First-principles data

a free-standing (001) film of 6 cation layers cut from tetragonal (P42/nmc) ZrO2, indexed on a 3.6 × 3.6 × 5.2 Å cell, with 1 HCl taken up on each face per 26 Å² cell | r2SCAN on r2SCAN+rVV10 geometries (remark: not checked against measurements) | ΔE_bulk of the parent phase relative to the m-phase (P21/c) 79.8 meV per cation
vacuum-separated HfO2 (001) slab containing 6 cation planes and constructed from the tetragonal structure (space group P42/nmc), indexed in a 3.6 × 3.6 × 5.2 Å basis, double-sided HF adsorption, 1 per side per 25 Å² cell | PBEsol on r2SCAN+rVV10 geometries (remark: not checked against measurements) | ΔE_bulk of the parent phase relative to the m-phase (P21/c) 134.8 meV per cation
unsupported 3-cation-layer Hf0.5Zr0.5O2 (110) slab cleaved from the monoclinic P21/c phase, plane-by-plane Hf/Zr ordering, uncovered surfaces | r2SCAN+rVV10 (remark: not checked against measurements) | ΔE_bulk of the parent phase relative to the m-phase (P21/c) 0.4 meV per cation